| compound | functional | remark | work of separation [J/m2] |
|---|---|---|---|
| the (20-27)[1-210] symmetric tilt grain boundary in hcp Ru | RPBE | not checked against measurements; a lower structure may exist; the work of separation may be too high; may not be converged; the cut leaves faces that lie above the crystal's plain ones | 4.41 |